First-principles data

r2SCAN molecular dynamics gives the Si recoil in Si2N2O (sinoite structure, axes c < b < a, bonded to 3 N and 1 O, 200-atom cell at 0 K, kicked about 3° off [001], 12° from pointing at a bonded neighbour, on a line that passes 0.2 Å from the Si atom 4.8 Å ahead, one trajectory after a recoil of 22.6 eV) a potential energy over the perfect crystal's (at 3.61 fs) of 5.67 eV, a potential energy over the perfect crystal's (at 5.45 fs) of 10.09 eV, a potential energy over the perfect crystal's (at 7.49 fs) of 9.03 eV, a potential energy over the perfect crystal's (at 11.2 fs) of 9.36 eV, a potential energy over the perfect crystal's (at 16.95 fs) of 13.65 eV and a potential energy over the perfect crystal's (at 25.17 fs) of 15.59 eV.